With detailed balance with unit sticking on optB88-vdW//rev-vdW-DF2, we obtain for AlF3 on Mo(111) (remark: the same calculation in rev-vdW-DF2 missed its lab check on binding energies) a log10 of the desorption rate constant in s⁻¹ (200 °C) of -16.4, a log10 of the desorption rate constant in s⁻¹ (300 °C) of -10.6 and a log10 of the desorption rate constant in s⁻¹ (400 °C) of -6.6. With detailed balance with unit sticking on rev-vdW-DF2, we obtain for Ru(EtCp)2 adsorbed on Ru(0001) (remark: this method missed its lab check on binding energies) a log10 of the desorption rate constant in s⁻¹ (200 °C) of 2.1, a log10 of the desorption rate constant in s⁻¹ (300 °C) of 4.8 and a log10 of the desorption rate constant in s⁻¹ (400 °C) of 6.7. Calculations on SiFI3(ads) on Si-terminated MoSi2(112), tetragonal phase with detailed balance with unit sticking on r2SCAN+rVV10//rev-vdW-DF2 (remark: the same calculation in rev-vdW-DF2 missed its lab check on binding energies; an adsorbate has partly split) yield a log10 of the desorption rate constant in s⁻¹ (200 °C) of -1.7, a log10 of the desorption rate constant in s⁻¹ (300 °C) of 1.4 and a log10 of the desorption rate constant in s⁻¹ (400 °C) of 3.5.